Simulation summary

- the reaction CuCl* + Al* → AlCl* + Cu* on Al/Cu-terminated θ-CuAl2(101): rev-vdW-DF2 r(Cu···Cl) of the scissile bond in the transition structure 3.17 Å, Cl-Al separation at the saddle point for the nascent bond 3.15 Å, magnitude of the imaginary vibrational wavenumber at the saddle point, slab kept rigid 51 cm-1, q_Bader(ads) at the TS -1.50 e, ΔZPE‡ (forward) -0.01 eV